The (010) surface of AuLiTe4 (space group P2/c) (13.1 Å film) was studied in PBE+D3(BJ) (remark: doubtful: it includes the strain energy of another functional's geometry), where its surface energy σ equals 0.55 J/m2.
Within PBE0, GeSi2 (space group Cm) is found to have a calculated width of the largest electronic gap close to EF of 1.807 eV and a calculated ε(lowest unoccupied) − ε(highest occupied) of 1.807 eV.
Within r²SCAN+D4, the (100) surface of InGaSb2 (space group Pmn21) (8.9 Å film) (remark: doubtful: it includes the strain energy of another functional's geometry) is found to have a surface energy σ of 0.48 J/m2.
Within GGA-PBEsol, the (110) surface of Mn2ZnAl (space group P4/mmm) (5.7 Å film) is found to have a work function of 4.39 eV.